{"formula": "SrY3Zn4", "sg": "P4/mmm", "xc": "r²SCAN+SOC", "density of states N(E) averaged over approximately EF ± 0.4 eV [states/eV per atom]": 0.702}